compound, symmetry, system, method, remark, result
a shorted capacitor of tetragonal (P4mm) PbTiO3 (001) between Pt(001) electrodes, -, "17 cation planes thick, ending in PbO, fcc Pt strained to fit the film, abrupt single-domain model, with Ba in place of all the outermost cations at its top interface, at the top electrode", PBEsol with a finer k-mesh on r²SCAN+rVV10 geometries, "the same calculation in r2SCAN+rVV10 missed its lab check; carriers spilled into the film in r2SCAN+rVV10, so barriers and fields reflect a pinned band edge, not the interface; includes any change in the interface's bonding", change in the electron barrier on polarization switching (pointing away from the electrode minus toward it) 1.38 eV
zinc-blende AlAs, F-43m, "interstitial Si, charge +2", r²SCAN + T-matrix, not checked against measurements; the defect's scattering is probably a little low; a charged defect's resonance can depend on the cell's size, "lowest resonant phonon-scattering frequency (sharp or broad, from the scattering phase shifts) 1.6 THz"
HCOO adsorbed on Mo(321) precovered with 1.8 acac per nm², -, "1.67 nm² cell, acac: acetylacetonate", rev-vdW-DF2, this method missed its lab check on clean surfaces; the layer has a lower arrangement that the search missed; the clean surface's cell may differ in width, change in adsorption energy from the clean surface (positive if weaker) -0.05 eV
CHCH(CH)O adsorbed on the Rh (100) facet, -, -, optB88-vdW//rev-vdW-DF2, the same calculation in rev-vdW-DF2 missed its lab check, "formation energy (against CH4(g), H2O(g) and H2(g)) 3.64 eV"
the gas-phase protolysis Hf(CH3O)3F + HF → Hf(CH3O)2F2 + CH3OH, -, -, ωB97X-D3(BJ), -, reaction entropy at 298 K and 1 bar 16.9 J/(mol K); zero-point contribution to the reaction enthalpy 7.3 kJ/mol
GaP (gallium phosphide), F-43m, "Ga vacancy at the P-core 30° Shockley partial, Burgers vector 1/6⟨112⟩, line along ⟨110⟩, glide plane (111), core structure: glide set, with its core atoms paired along the line, one defect per 15.4 Å of line", HSE06 on r²SCAN geometries, "not checked against measurements; includes the potential of a charged line, which depends on the cell; a neighbour fills the vacancy at the core or in the bulk", "transition level above the bulk valence band (+1/-1, at the core) 0.87 eV; transition level above the bulk valence band (-1/-2, at the core) 1.14 eV; transition level above the bulk valence band (-2/-3, at the core) 1.22 eV"
anatase (titanium dioxide), -, "substitutional Sc on the Ti site, N↑ − N↓ equivalent to 1 μB at q = 0 and 0 μB at q = -1", r²SCAN + one-dimensional multiphonon theory with HSE06 coupling, "the same atoms are lower as another defect; other routes probably dominate; such values missed their lab check badly, and real capture can be far faster", direct multiphonon capture cross-section at 300 K (electron capture at charge 0) 8e-23 cm²
amorphous-state AlOF, -, "ligand transfer F* + HCOOH → HCOO* + HF, which hands HCOO to a top Al atom (originally bonded to 4 F and 2 O), lateral cell area of 1.39 nm²", ωB97M-V//r²SCAN+rVV10, not checked against measurements; one site of one small amorphous model; other bonds change too; the product has a lower form; the starting site has a lower form, reaction energy (from the separated reactants to the separated products) 1.35 eV; desorption energy of the gaseous product 1.62 eV
Ga on Cu's site in amorphous Cu50Ta50, -, mean over sites, PBEsol on r²SCAN geometries, not checked against measurements; a learned potential made the glass; only 2 sites gave a value; sites were chosen for an easy hop of the host's atom, binding energy to a neighbouring Cu vacancy (positive if they attract) 0.17 eV; barrier to hop into a neighbouring Cu vacancy 0.63 eV
α-cristobalite SiO2(101) with a single-silanol density of 4.9 nm⁻², -, "reaction O-SiHCl2* + NH3 → O-SiCl2(NH2)* + H2 (co-reactant's ligand exchange; following O-H* + SiHCl3 → O-SiHCl2* + HCl; the grafted Si is bonded to one O of the surface), periodic cell with a 1.63 nm² cross section", transition-state theory on HSE06-D3(BJ)//r²SCAN+rVV10 with a CCSD(T) cluster correction, r2SCAN+rVV10 missed its lab check on barriers, "log10 of the rate constant of crossing the barrier in s⁻¹ (from the adsorbed state, 300 °C) -1.5; log10 of the rate constant of crossing the barrier in s⁻¹ (from the adsorbed state, 400 °C) 0.5"
gaseous Y(iPr)Cl2, -, name: dichloro(isopropyl)yttrium, G0W0@ωB97X-D3(BJ)//ωB97X-D3(BJ), not checked against measurements, "binding energy of occupied level 1 (counted from the highest, with levels of like energy grouped) 8.6 eV; binding energy of occupied level 2 (counted from the highest, with levels of like energy grouped) 11.2 eV; binding energy of occupied level 3 (counted from the highest, with levels of like energy grouped) 11.4 eV; binding energy of occupied level 4 (counted from the highest, with levels of like energy grouped) 11.7 eV; binding energy of occupied level 5 (counted from the highest, with levels of like energy grouped) 12.1 eV; binding energy of occupied level 6 (counted from the highest, with levels of like energy grouped) 12.8 eV"
monoclinic HfO2, P21/c, "Mg on Hf's site next to Nb on Hf's site, charge 0, spin 1/2, about C1 symmetry, nucleus: Hf with 7 O at 2.06 to 2.23 Å, 2.23 Å from the atom with the most spin", PBEsol on HSE06 geometries, this charge is never the stable one, net spin on the atom (in its Voronoi cell) -0.010 electrons
Al2Lu, Fd-3m, interstitial N neighboring a missing Al atom, r²SCAN, not checked against measurements, "formation energy relative to that of N's most stable site (extreme Al-rich limit, where a native defect costs no energy) 2.13 eV; formation energy relative to that of N's most stable site (extreme Lu-rich limit, where a native defect costs no energy) 0.98 eV; formation energy relative to that of N's most stable site (chemical potentials midway between their two extremes) 1.55 eV"
Ta2AlC, P63/mmc, Cl trapped at a vacancy of Al, r²SCAN+rVV10 on rescaled r²SCAN geometries, not checked against measurements, log10 of the vacancies per host atom needed to trap half of the Cl (100 °C) -33.3; log10 of the vacancies per host atom needed to trap half of the Cl (400 °C) -18.8; log10 of the vacancies per host atom needed to trap half of the Cl (800 °C) -12.1
V2AlC (vanadium aluminum carbide), P6_3/mmc, N at a vacancy trap on the C sublattice, r²SCAN+rVV10 on rescaled r²SCAN geometries, not checked against measurements, log10 of the vacancies per host atom needed to trap half of the N (100 °C) -43.4; log10 of the vacancies per host atom needed to trap half of the N (400 °C) -24.3; log10 of the vacancies per host atom needed to trap half of the N (800 °C) -15.5
gaseous Mo(MeCp)(CO)2(NO), -, name: dicarbonyl(methylcyclopentadienyl)(nitrosyl)molybdenum, G0W0@ωB97X-D3(BJ)//ωB97X-D3(BJ), not checked against measurements, "binding energy of occupied level 1 (counted from the highest, with levels of like energy grouped) 7.7 eV; binding energy of occupied level 2 (counted from the highest, with levels of like energy grouped) 8.1 eV; binding energy of occupied level 3 (counted from the highest, with levels of like energy grouped) 8.4 eV; binding energy of occupied level 4 (counted from the highest, with levels of like energy grouped) 9.7 eV; binding energy of occupied level 5 (counted from the highest, with levels of like energy grouped) 13.2 eV; binding energy of occupied level 6 (counted from the highest, with levels of like energy grouped) 14.0 eV"